- BaSnF4 [P4/nmm], scheme: MBD-FI, parts: layers: HSE06+TS (on r2SCAN+rVV10's structures) exfoliation energy from HSE06 with the Tkatchenko–Scheffler correction 29.9 meV/Å²